diamond cubic Si in Fd-3m, interstitial Cu, neutral, 1 unpaired electron by r2SCAN => distance from Cu to Si (the 4 nearest Si) 2.42 Å, distance from Cu to Si (the 5th to 10th nearest Si) 2.73 Å